InGaS<sub>2</sub>, two-dimensional (2D) nanosheet | r2SCAN | mean 2D Young's modulus: 70.83 N/m